Simulation summary

mBEEF gives Co₆NiMnB₄ (Amm2, No. 38) (remark: doubtful: it includes the strain energy of another functional's geometry) a mixing energy relative to MnCo₃B₂ and NiCo₃B₂ in the Fmm2 structure of 13.57 meV/atom.